formula; symmetry; case; functional; remark; result; experiment
Zr2CuSe4; Fd-3m; -; PET-OMAD-S (machine-learned potential); -; atomic volume 22.4 Å³/atom; -
Nb2RuCu; P4mm; -; PET-OMat-S (machine-learned potential); -; "G_Hill 54.56 GPa; Hill-averaged Young's modulus 149.5 GPa; second-order elastic constant C11 225.9 GPa; second-order elastic constant C12 191.4 GPa; second-order elastic constant C13 158.4 GPa; second-order elastic constant C33 261.6 GPa"; -
Sn₇Ge₂Si₇; P3m1, No. 156; -; PBEsol; -; ΔHf 0.15 eV atom⁻¹; -
Mg₂Cd₄Se₃Te₃; P3m1, No. 156; at 3 GPa; PBEsol; -; volume strain εV -5.824 %; -
Ni₃SO₆; R-3, No. 148; -; PBE+U; -; ΔHf -1.25 eV atom⁻¹; -
SnSi₅Ge₆; C2, No. 5; +2% biaxial strain in the (010) plane, other dimensions held; PET-MAD-S 1.6 (machine-learned potential); without LO-TO splitting; maximum zone-center phonon frequency (no LO-TO splitting) 384 cm⁻¹; -
SiGe₅P₈; Pm, No. 6; -; PBE; -; atomic volume 23.3 Å³/atom; -
W₄SeTe₇; Pm, No. 6; -1.5% biaxial strain in the (001) plane; LDA; -; "total energy per atom referenced to zero strain 5.702 meV atom⁻¹; mean in-plane stress σ∥ (positive = tensile) -2.756 GPa"; -
WMoTe₄; Pm, No. 6; -; PBE+D3(BJ); -; electronic density of states near the Fermi level (within about 0.4 eV) 0.334 states/eV per atom; -
ScGa2Al2N5; R3m; -; SCAN; -; effective mass of electrons 0.25 m0; -
Sb4S3SeTe2; -; sheet, +4% uniaxial strain along a shortest lattice vector, other dimensions held; PBEsol; doubtful; E_vac − E_CBM 4.90 eV; -
HfNbO4; P-4m2; -0.75% uniaxial strain along [100]; PET-OMat-S (machine-learned potential); -; "total energy per atom referenced to zero strain 0.374 meV atom⁻¹; applied uniaxial stress (σ > 0 for tension) -1.591 GPa"; -
MgZnO₂; P-4m2, No. 115; +1% biaxial strain in the (001) plane, other dimensions held; PBE; -; lowest q = 0 optical phonon frequency ν_opt (minus sign if imaginary) 182.8 cm⁻¹; -
Co₂ZnC; Fm-3m, No. 225; -; PBE; -; ΔHf 0.92 eV atom⁻¹; -
ZrTaC₂; P4/mmm, No. 123; -; LDA; doubtful: it includes the strain energy of another functional's geometry; ΔHf -0.81 eV atom⁻¹; -
B32 NaTl; -; +1% biaxial strain in the (110) plane; PBEsol; -; "electronic density of states near the Fermi level (within about 0.2 eV) 0.425 states/eV per atom; average Fermi velocity 6.490 10⁵ m/s"; -
LiInS2; Pna21; +2.25% shear strain between [100] and [010]; HSE06@PBE; -; calculated minimum direct band gap 3.091 eV; unstrained LiInS2 (Pna21): band gap = 3.59 eV (298 K)
L21 ZnCo₂Ge; -; at 8 GPa; PBEsol; -; "length of lattice vector a 5.592 angstrom; theoretical density 9.719 g/cc; ⟨dNN⟩ 2.421 angstrom; average of the 8 shortest interatomic distances from the Zn site 2.421 angstrom"; ZnCo2Ge (MnCu2Al type, Fm-3m) at ambient pressure: a = 5.74 Å
In2AlBN4; Cm; on the lattice of Ga2AlBN4; PBEsol; -; calculated minimum direct band gap 1.409 eV; -
InOH; Fddd, No. 70; -; PBE; -; ΔHf -0.67 eV atom⁻¹; -
RbYCr2O6; P4/mmm; spins alternating (110) planes; PBE; -; magnetic moment per atom 0.00 Bohr magnetons per atom; -
VIr₂NbO₈; Imm2, No. 44; -; MACE-MPA-0 (machine-learned potential); doubtful: it relaxed to a cell whose proportions differ from the given one's by over 8%; atomic volume 11.3 Å³/atom; -
alpha-GeTe; R3m, No. 160; -; PBE0; -; calculated minimum direct band gap 1.634 eV; -
Ti₃VO₈; P-4m2, No. 115; -; r2SCAN; -; magnetic moment per atom 0.08 Bohr magnetons per atom; -
InBP₂; P3m1, No. 156; -; PBEsol; -; electronic density of states near the Fermi level (within about 0.2 eV) 0.142 states/eV per atom; -
AuPd₂Ge; Fm-3m, No. 225; -; PET-OMat-S (machine-learned potential); -; lowest q = 0 optical phonon frequency ν_opt (minus sign if imaginary) 102.5 cm⁻¹; -
SnSiGe₂; Pm, No. 6; +1.5% shear strain between [001] and [010]; GFN1-xTB (tight binding); -; "total energy per atom referenced to zero strain 0.499 meV atom⁻¹; shear stress σs 0.418 GPa"; -
RuCoAl₂; P4/mmm, No. 123; at 3 GPa; r2SCAN; -; calculated bandgap 0.00 eV; -
HfZrTiSiO₈; P2, No. 3; -1% biaxial strain in the (100) plane; LDA; -; effective mass of electrons 0.90 m0; -
Sn₃Si₇; I-4m2, No. 119; -1.5% uniaxial strain along [001]; r2SCAN; -; atomic volume 23.8 Å³/atom; -
CsLiCu2Cl6; I-4m2; at 1.5 GPa; LDA; -; electronic density of states near the Fermi level (within about 0.2 eV) 0.255 states/eV per atom; -
w-BN; P6₃mc, No. 186; +2% uniaxial strain along [11-20]; GW (G0W0@PBE); -; calculated bandgap 6.79 eV; unstrained BN (phase not stated): band gap = 6.4 eV (300 K, indirect)